Simulation summary

## orthorhombic Sc3PdSe (Cmcm, #63)
r²SCAN results
wavelength of the reflectance dip: 480 nm
reflectivity at the dip wavelength: 33 %

## orthorhombic Sc2AuSi3 (Fmmm, #69)
r²SCAN results
wavelength of the reflectance dip: 400 nm
reflectivity at the dip wavelength: 46 %

## Y6Si2Te3Se (C2/m)
r2SCAN+rVV10 results
wavelength of the reflectance dip: 420 nm
reflectivity at the dip wavelength: 30 %

## tetragonal ZrCuGa2 (P4/mmm, #123)
r²SCAN results
wavelength of the reflectance dip: 630 nm
reflectivity at the dip wavelength: 45 %

## rhombohedral CaScMg2Pd4 (R-3m, #166)
r²SCAN results
wavelength of the reflectance dip: 570 nm
reflectivity at the dip wavelength: 50 %

## cubic BiNiSe (P213, #198)
r²SCAN results
wavelength of the reflectance dip: 630 nm
reflectivity at the dip wavelength: 51 %

## tetragonal MgCrB4 (I-4m2, #119)
r²SCAN results
wavelength of the reflectance dip: 390 nm
reflectivity at the dip wavelength: 38 %

## tetragonal Y5Ru4Sn (P4/mmm, #123)
r²SCAN results
wavelength of the reflectance dip: 460 nm
reflectivity at the dip wavelength: 42 %

## cubic Cu4AgAu (F-43m, #216)
r²SCAN results
wavelength of the reflectance dip: 620 nm
reflectivity at the dip wavelength: 62 %

## Sc3Ir (Pnma)
r²SCAN results
wavelength of the reflectance dip: 440 nm
reflectivity at the dip wavelength: 38 %

## monoclinic ordered TiGe0.75Si0.25 (P21/m, #11)
r²SCAN results
wavelength of the reflectance dip: 390 nm
reflectivity at the dip wavelength: 39 %

## MgNi4Ga8 (I4/mmm)
r²SCAN results
wavelength of the reflectance dip: 400 nm
reflectivity at the dip wavelength: 49 %